HSE06 ΔSCF on r²SCAN+rVV10 geometries run on GaAs(110), with one OH on each top Ga and one H on each top As, Cl atom (in Cl5Si2; bonded to Si; one of 5 alike) of the adsorbed product of the step O-H* + Si2Cl6 → O-Si(SiCl3)Cl2* + HCl (SiCl3 = trichlorosilyl), coverage 0.74 per nm² (remark: its lab check passed, but had no case like this; the surface is metastable, as it has a lower form; the product may have lower forms) finished: EB(Cl 2p3/2) (adsorbate-free surface E_vac = 0, calibrated to one experimental line) = 205.31 eV
r²SCAN ΔSCF on r²SCAN+rVV10 geometries run on clean wurtzite ZnO(10-10), Cl atom (in ClMoO2; bonded to Mo, and to Zn of the surface) of reacted MoO2Cl2 (split into ClMoO2 (on O and Zn) and Cl (on Zn)), areal coverage of 0.75 per square nanometer (remark: its lab check passed, but had no case like this; other products may be lower) finished: EB(Cl 2p3/2) (adsorbate-free surface E_vac = 0, calibrated to one experimental line) = 203.85 eV
r²SCAN ΔSCF on r²SCAN+rVV10 geometries run on amorphous HfO2 with 6.7 F atoms/nm², Cl atom (bonded to Si, and to Hf of the surface) of intact adsorbed SiMe3Cl, areal coverage of 0.84 per square nanometer (remark: its lab check passed, but had no case like this; one small patch, and a learned potential made the glass; the surface is metastable, as it has a lower form) finished: EB(Cl 2p3/2) (adsorbate-free surface E_vac = 0, calibrated to one experimental line) = 205.78 eV
PBEsol ΔSCF on r²SCAN+rVV10 geometries run on clean W(110), Cl atom (bonded to Si, and to W of the surface; one of 4 alike) of intact adsorbed Si2Cl6, areal coverage of 0.88 per square nanometer (remark: its lab check passed, but had no case like this; at best metastable, as a reacted form is lower) finished: Cl 2p3/2 core-level binding energy (CLBE, Fermi-level reference, aligned to one measured peak) = 200.40 eV
HSE06 ΔSCF on r²SCAN+rVV10 geometries run on hydroxylated monoclinic ZrO2(-111), with 4.5 bridging OH per nm², Cl atom (in Cl4Ta; bonded to Ta, and to Zr of the surface; accepting an H bond from O; Cl-Ta 2.63 Å, Cl-surface Zr 2.75 Å) of the adsorbed product of the step O-H* + TaCl5 → O-TaCl4* + HCl, coverage 0.75 per nm² (remark: its lab check passed, but had no case like this; the product may have lower forms) finished: EB(Cl 2p3/2) (adsorbate-free surface E_vac = 0, calibrated to one experimental line) = 203.14 eV
r²SCAN ΔSCF on r²SCAN+rVV10 geometries run on amorphous SiO2 with a surface OH density of 4.1 nm⁻², Cl atom (in a molecule with no bond to the surface; bonded to W; one of 6 alike) of intact adsorbed WCl6, areal coverage of 0.69 per square nanometer (remark: its lab check passed, but had no case like this; one small patch, and a learned potential made the glass; the surface is metastable, as it has a lower form; less sure, as electrons probably drifted into a level that the hole pulls down) finished: EB(Cl 2p3/2) (adsorbate-free surface E_vac = 0, calibrated to one experimental line) = 205.28 eV
RPBE ΔSCF on r²SCAN+rVV10 geometries run on clean Ir(111), Cl atom (in a molecule with no bond to the surface; bonded to Si; one of 6 alike) of intact adsorbed Si2Cl6, areal coverage of 0.98 per square nanometer (remark: its lab check passed, but had no case like this; at best metastable, as a reacted form is lower) finished: Cl 2p3/2 core-level binding energy (CLBE, Fermi-level reference, aligned to one measured peak) = 199.80 eV
HSE06 ΔSCF on r²SCAN+rVV10 geometries run on bare, unpassivated (10-10) AlN, Cl atom (bonded to 2 Al of the surface) of reacted Si2Cl6 (split into Cl4Si2 (on Al and N) and 2 × Cl (on Al)), areal coverage of 1.08 per square nanometer (remark: its lab check passed, but had no case like this; other products may be lower) finished: EB(Cl 2p3/2) (adsorbate-free surface E_vac = 0, calibrated to one experimental line) = 204.39 eV
PBEsol ΔSCF on r²SCAN+rVV10 geometries run on bare Cu(110), Cl atom (in Cl4Mo; bonded to Mo, and to 2 Cu of the surface; one of 2 alike) of the adsorbed product of the step MoCl5 → MoCl4* + Cl*, coverage 0.93 per nm² (remark: its lab check passed, but had no case like this; the product may have lower forms) finished: Cl 2p3/2 core-level binding energy (CLBE, Fermi-level reference, aligned to one measured peak) = 198.90 eV
HSE06 ΔSCF on r²SCAN+rVV10 geometries run on hydroxylated α-Al2O3(0001) surface with 15.3 bridging OH groups per nm², Cl atom (in Cl5Ga2; bonded to Ga; accepting an H bond from O; Cl-Ga 2.20 Å; one of 2 alike) of the adsorbed product of the step O-H* + Ga2Cl6 → O-Ga2Cl5* + HCl, areal coverage of 0.73 per square nanometer (remark: its lab check passed, but had no case like this; the product may have lower forms) finished: EB(Cl 2p3/2) (adsorbate-free surface E_vac = 0, calibrated to one experimental line) = 202.31 eV
PBEsol ΔSCF on r²SCAN+rVV10 geometries run on clean (111) facet of bixbyite-structured In2O3, Cl atom (bonded to 2 In of the surface) of reacted SiH2Cl2 (split into ClH2Si (on O) and Cl (on In)), areal coverage of 0.56 per square nanometer (remark: its lab check passed, but had no case like this; other products may be lower) finished: EB(Cl 2p3/2) (adsorbate-free surface E_vac = 0, calibrated to one experimental line) = 203.40 eV
r²SCAN ΔSCF on r²SCAN+rVV10 geometries run on clean Mo(110), Cl atom (in Cl3OW; bonded to W) of reacted WOCl4 (split into Cl3OW (on Mo) and Cl (on Mo)), areal coverage of 0.89 per square nanometer (remark: its lab check passed, but had no case like this; other products may be lower) finished: Cl 2p3/2 core-level binding energy (CLBE, Fermi-level reference, aligned to one measured peak) = 198.55 eV